DFT results

We ran HSE06 on Zn4PbTe5 in R-3m, rhombohedral (remark: doubtful: it includes the strain energy of another functional's geometry) and found that its ΔEf is -0.29 eV per atom.